{"formula": "Ca2In", "sg": "Pnma", "case": "r2SCAN structure, axes b < a < c", "xc": "HSE", "ballistic conductance per area (across the (001) plane) [×10¹⁵ S/m²]": 0.140, "ballistic conductance per area (across the (100) plane) [×10¹⁵ S/m²]": 0.209, "ballistic conductance per area (across the (010) plane) [×10¹⁵ S/m²]": 0.193, "ballistic conductance per area (across the (110) plane) [×10¹⁵ S/m²]": 0.189, "ballistic conductance per area (across the (101) plane) [×10¹⁵ S/m²]": 0.181, "ballistic conductance per area (across the (011) plane) [×10¹⁵ S/m²]": 0.179}
{"formula": "gaseous RuEt(CO)⁻", "case": "singlet, anion of: carbonyl(ethyl)ruthenium", "xc": "ωB97X-D3(BJ)", "remark": "a ground state's spin is unsure", "shortest Ru-C distance (center to ligand) [Å]": 1.775, "longest Ru-C distance (center to ligand) [Å]": 2.013, "C-Ru-C angle [degrees]": 101}
{"formula": "gaseous 4-NCC6H4NH2⁻", "case": "doublet, anion of: 4-aminobenzonitrile", "xc": "ωB97X-D3(BJ)", "remark": "more diffuse functions might bind the anion more; the ion is at best metastable", "Hirshfeld spin population on the NH2 group": 0.05, "lowest Hirshfeld spin population on one C atom that bears no H": 0.05, "highest Hirshfeld spin population on one C atom that bears no H": 0.26, "lowest Hirshfeld spin population on one CH group": 0, "highest Hirshfeld spin population on one CH group": 0.16, "Hirshfeld spin population on the N atom that bears no H": 0.16}
{"formula": "tetragonal TiTaN2", "sg": "I4_1/amd, No. 141", "case": "neutral point defect V_N, an ordered alloy", "xc": "optB86b-vdW on r2SCAN geometries", "remark": "not checked against measurements", "formation energy (against N2) [eV]": 2.46}
{"formula": "ZrO2 (polar orthorhombic Pca2₁) doped with Nd on 6.25% of the cation sublattice and charge-balanced by vacancies on 1.56% of O sites", "case": "stress-free, one quasi-random Zr30Nd2O63 cell, uniform polarization reversal with the polar and spacer layers swapping roles", "xc": "r2SCAN+rVV10", "remark": "4f levels left out", "volume per cation site (at the transition state) [Å³]": 34.51, "calculated band gap (at the transition state) [eV]": 3.94}
{"formula": "C at the asymmetric 86° grain boundary (8 -9 1 5)/(4 -3 -1 -15) in hcp Ru", "case": "lowest arrangement found, 7.72 solute atoms per nm²", "xc": "RPBE", "remark": "not checked against measurements; the solute changed the boundary's structure; a lower structure may exist", "segregation energy from its most stable site in bulk Ru (negative if bound) (mean per solute atom) [eV]": -1.19}
{"formula": "2H-WS2", "sg": "P6_3/mmc, No. 194", "case": "(V_S + H_i) complex, 2H polytype, at the measured lattice, charge +1, C3v symmetry", "xc": "GGA-PBEsol", "mean distance from H to 3 W neighbours (for the defect's H) [Å]": 2.043}
{"formula": "D023 Al3Zr(114) / 2.6 O atoms per nm² / D023 Al3Zr(114) junction", "case": "listed from the bottom up, close-packed rows parallel, the two leads aligned", "xc": "r²SCAN", "remark": "an idealized interface", "mean Bader charge of the interlayer's O atoms [e]": -1.81, "shortest O-Al distance [Å]": 1.78, "shortest O-Zr distance [Å]": 2.16}
{"formula": "WOCl3/W(110) adsorption system", "xc": "detailed balance with unit sticking on RPBE//rev-vdW-DF2", "remark": "the same calculation in rev-vdW-DF2 missed its lab check on binding energies", "log10 of the desorption rate constant in s⁻¹ (200 °C)": -16.4, "log10 of the desorption rate constant in s⁻¹ (300 °C)": -10.2, "log10 of the desorption rate constant in s⁻¹ (400 °C)": -5.9}
{"formula": "initially bare Cu(111), after adsorbing 1.5 H per nm²", "case": "0.66 nm² cell", "xc": "r2SCAN+rVV10", "remark": "from a provisional projection", "mean H-Cu ICOHP (added H bonded to 3 Cu, in an fcc hollow) [eV]": -1.29, "mean H-Cu bond order ICOBI (added H bonded to 3 Cu, in an fcc hollow)": 0.17}
{"formula": "H2S adsorbed on chlorinated α-Al2O3(0001), with 5.1 terminal Cl and 5.1 bridging OH per nm²", "case": "coverage 0.73 per nm², intact", "xc": "r2SCAN+rVV10", "shortest hydrogen bond (O-H···S, from the surface's H to the acceptor) [Å]": 2.22, "largest change in S-H bond length on adsorption [Å]": 0.002}
{"formula": "O vacancy next to 2 substitutional N on 2 neighboring O sites, near the interface of amorphous SiO2 on amorphous InGaZnO4", "case": "1.2 Å into the amorphous InGaZnO4 from interface 2", "xc": "r²SCAN", "remark": "one site in one model; one charge is only metastable; the same calculation in HSE06 missed its lab check", "transition level above valence band of amorphous InGaZnO4 (0/-1) [eV]": 2.55}
{"formula": "Cl-terminated Si(111)", "case": "reaction AsH3(g) + Cl* → AsH2* + HCl(g) (exchange with a surface group; the two bonds swap partners) at a surface Si atom, 1.15 nm² cell", "xc": "HSE06-D3(BJ)//r2SCAN+rVV10 with a ωB97M-V cluster correction", "remark": "not checked against measurements", "adsorption energy before reaction (negative if bound) [eV]": -0.18, "reaction energy (from the separated reactants to the separated products) [eV]": 0.30, "reaction energy (from the separated reactants to the adsorbed products, before desorption) [eV]": 0.15, "desorption energy of the gaseous product [eV]": 0.16}
{"formula": "tetragonal (P42/nmc) Hf0.5Zr0.5O2 with Sc on 6.25% of the cation sites and compensating vacancies on 1.56% of the O sites", "case": "clamped to the polar phase's (111) plane at +3% biaxial strain, in its own lowest orientation, one quasi-random Hf15Zr15Sc2O63 cell", "xc": "DFT-LDA", "remark": "the same calculation in r2SCAN+rVV10 missed its lab check; the tetragonal cell is distorted, and is tetragonal only on average", "energy relative to the polar Pca21 film [meV per formula unit]": -6.9}
{"formula": "Si3N4(0001) (β phase, NH2: 6.0 nm⁻², NH: 6.0 nm⁻²)", "case": "Si atom (in SiH2; bonded to 2 H, and to 2 N of the surface) of the adsorbed product of the step N-H* + N-SiH3* → (N)2SiH2* + H2 (earlier: SiH3(NiPr2) binds at N-H and loses NiPr2 as HNiPr2), coverage 0.67 per nm²", "xc": "r2SCAN+rVV10", "remark": "the product may have lower forms", "shortest bond length Si-H [Å]": 1.47, "longest bond length Si-H [Å]": 1.49, "shortest bond length Si-N (to the surface) [Å]": 1.74, "longest bond length Si-N (to the surface) [Å]": 1.76, "height above the adsorbate-free surface's top heavy atom [Å]": 0.0}
{"formula": "SOCl2 on fluorinated monoclinic HfO2(-111) with 18.3 F/nm²", "case": "coverage 0.76 per nm², intact", "xc": "HSE06-D3//r2SCAN+rVV10", "remark": "not checked against measurements; the surface is metastable, as it has a lower form; a bond of the surface opens", "adsorption energy (negative if bound) [eV]": -0.89}
{"formula": "amorphous MoO3 with 4.1 × 10¹⁴ OH/cm² (model of Mo native oxide)", "case": "reaction Hf(NMe2)4 → Hf(NMe2)3* + NMe2* (Hf(NMe2)4 = tetrakis(dimethylamido)hafnium) at a full inhibitor layer of aniline (bound by aniline + OH* → C6H6N* + H2O; 2.7 per nm²), 1.46 nm² cell", "xc": "rev-vdW-DF2//r2SCAN+rVV10", "remark": "not checked against measurements; a structure isn't fully relaxed; from a constrained structure, not a true saddle; its electronic state is in doubt; one patch of a glass that a learned potential made", "transition-state energy (relative to the separated reactants) [eV]": -1.22, "activation barrier (from the adsorbed state) [eV]": 0.28, "shift of the transition-state energy by the inhibitor (inhibited less uninhibited surface, each at its best site) [eV]": -0.15}
{"formula": "rutile (TiO2)", "case": "point defect W_Ti, charge +1, spin 1/2, about D2h symmetry, nucleus: O with 3 Ti at 1.94 to 1.99 Å, 3.49 Å from the atom with the most spin, mean of 4 alike", "xc": "DD-PBE0 on HSE06 geometries", "isotropic ¹⁷O hyperfine coupling a [MHz]": -0.64, "axial ¹⁷O hyperfine coupling b (A∥ = a + 2b) [MHz]": -0.18, "quadrupole coupling eQVzz/h of ¹⁷O [MHz]": 1.40, "net spin on the atom (in its Voronoi cell) [electrons]": 0.000}
{"formula": "intermediate species in Si–O bond rupture through attack of OH⁻ on Si(OH)3-OSi(OH)3 (a molecular model of SiO2) in aqueous medium", "case": "2 further explicit waters, etchant at 1 mol/L, associative path; at this point: adduct", "xc": "B3LYP-D4/C-PCM", "Si-O distance (bond to the leaving group) [Å]": 1.753}
{"formula": "polar orthorhombic (Pca21) Hf0.5Zr0.5O2 with Al on 18.8% of the cation sites and compensating vacancies on 4.69% of the O sites", "case": "stress-free, one quasi-random Hf13Zr13Al6O61 cell", "xc": "HSE", "remark": "not checked against measurements", "lattice constant a [Å]": 5.197, "lattice constant b [Å]": 4.980, "lattice constant c [Å]": 5.078}
{"formula": "adsorbate-free W(110) against non-crystalline Si3N4 with 4.3 NH2 and 4.3 NH per square nanometre", "case": "initial uptake of MoOF4 after the inhibitor acetylacetone (enol) (100 Pa; a layer with a one-molecule gap in each cell wherever it stays), precursor at 10 Pa", "xc": "transition-state theory on optB88-vdW//r2SCAN+rVV10 (no better than guessing on published processes)", "remark": "r2SCAN+rVV10 missed its lab check on sticking probabilities; first steps on ideal surfaces, not a film's selectivity; one patch of a glass that a learned potential made; the slab has a lower form; this approach missed its lab check on selectivity; uptake on W(110) may be too high", "log10 of the uptake rate on W(110) over that on Si3N4 (250 °C)": 9.7, "log10 of the uptake rate on W(110) over that on Si3N4 (400 °C)": 8.5, "log10 of the uptake rate on W(110) over that on Si3N4 (550 °C)": 7.7}
{"formula": "single Li atom on freestanding monolayer 1H-WSe2 with an O_Se substitutional defect in the upper face", "xc": "r2SCAN+rVV10", "remark": "not checked against measurements", "barrier to pass through the sheet from where it lands (from above) [eV]": 3.99, "barrier to pass through the sheet from where it lands (from below) [eV]": 3.46}
{"formula": "trigonal Ni2Al3", "sg": "P-3m1, No. 164", "case": "O atoms randomly occupying interstitial sites, 3.0 per 100 lattice sites, begun on the site that a DFT search chose, atoms at rest, averaged over directions", "xc": "LDA + Kubo-Greenwood on PBEsol geometries", "remark": "not checked against measurements; the interstitials may not be on their most stable site; another site could change it twofold or more; many interstitials left their starting site", "residual resistivity [μΩ cm]": 48.7, "residual resistivity per defect concentration [μΩ cm per % of sites]": 16}
{"formula": "alpha-quartz SiO2", "sg": "P3_221, No. 154", "case": "point defect Al_Si, charge 0, spin 1/2, about C1 symmetry, nucleus: Si with 4 O at 1.60 to 1.62 Å, 3.56 Å from the atom with the most spin", "xc": "r2SCAN on HSE06 geometries", "remark": "HSE06, which gave the structure, may spread the hole too far", "net spin on the atom (in its Voronoi cell) [electrons]": -0.001}
{"formula": "monoclinic Ga2O3 (β phase, C2/m) with a substitutional F density of 9.5×10²⁰/cm³ (1.67% of the O lattice sites)", "case": "periodic array of neutral dopants, site beside 3 Ga (1 of them tetrahedral), at the undoped r2SCAN lattice, site symmetry m, no spin-orbit coupling", "xc": "r²SCAN", "remark": "not checked against measurements; another form is close in energy, and other methods may prefer it", "dopant scattering potential for electrons (rms matrix element times cell volume, between states 0.67 Å⁻¹ apart and 1.19 eV from the band edge) [eV Å³]": 52}
{"formula": "single oxygen vacancy near the interface between (100)-oriented orthorhombic Hf0.5Zr0.5O2 and the amorphous SiO2 beneath it", "case": "1.8 Å into the orthorhombic Hf0.5Zr0.5O2 from interface 2, total charge +1, reaction: H in the O vacancy → the vacancy + H on a nearby anion", "xc": "r2SCAN + harmonic transition-state theory", "remark": "one path at one site in one model; an end point may not be fully relaxed; the path dips below its start; only H's modes are counted; no tunnelling; not checked against measurements", "kinetic isotope effect on the forward rate, hydrogen over deuterium (at 125 °C)": 1.7, "kinetic isotope effect on the forward rate, hydrogen over deuterium (at 400 °C)": 1.5}
{"formula": "pašavaite (Pd3Pb2Te2)", "case": "r2SCAN structure, axes a < c < b", "xc": "LAK + Boltzmann transport with a constant mean free path", "remark": "not checked against measurements", "transverse orbital magnetoresistance Δρ/ρ (averaged over three axes, with field times mean free path at 100 T nm) [%]": 2.1, "transverse orbital magnetoresistance Δρ/ρ (averaged over three axes, with field times mean free path at 1000 T nm) [%]": 60, "longitudinal orbital magnetoresistance Δρ/ρ (averaged over three axes, with field times mean free path at 100 T nm) [%]": 1.1, "longitudinal orbital magnetoresistance Δρ/ρ (averaged over three axes, with field times mean free path at 1000 T nm) [%]": 16}
{"formula": "dissociation of aqueous [Zn(NH3)(H2O)5]²⁺ into [Zn(NH3)(OH)(H2O)4]⁺ and H⁺", "xc": "r2SCAN-D4/SMD//B3LYP-D4 with 12 explicit outer waters", "remark": "the same calculation in ωB97M-V/SMD missed its lab check; the method's mean absolute error on like measurements is 2.6 log units", "pKa at 25 °C": 6.3}
{"formula": "an isolated pair of neutral Mn atoms", "case": "lowest electronic state found, relative to the separate atoms", "xc": "scalar-relativistic CCSD(T)", "remark": "not checked against measurements", "interaction energy (1.2 Å apart) [eV]": 17.68, "interaction energy (1.3 Å apart) [eV]": 10.22, "interaction energy (1.4 Å apart) [eV]": 6.456, "interaction energy (1.5 Å apart) [eV]": 4.720, "interaction energy (1.6 Å apart) [eV]": 4.607, "interaction energy (2.2 Å apart) [eV]": 1.543}
{"formula": "bixbyite In2O3", "case": "point defect Ni_In, charge +1, on the In site with 6 O at 2.18 Å, atom: In with 6 O at 2.11 to 2.23 Å, 3.8 Å from the defect", "xc": "r²SCAN", "Bader charge of In (ground state) [e]": 1.93, "change in the Bader charge of In (from the perfect crystal) [e]": -0.01}
{"formula": "InGaZnO4 quenched into the amorphous state at 270 K ps⁻¹", "case": "O atom (bonded to 1 In, 2 Ga and 1 Zn at 1.86 to 2.22 Å), defect-free, quenched sample 1", "xc": "r²SCAN", "remark": "such values missed their lab check; a learned potential made the glass", "quadrupole coupling C_Q of ¹⁷O [MHz]": -3.63, "field-gradient asymmetry η": 0.39}
{"formula": "gaseous VO(OiPr)", "case": "name: isopropoxooxovanadium", "xc": "ωB97M-V//ωB97X-D3(BJ)", "ground-state spin multiplicity": 3}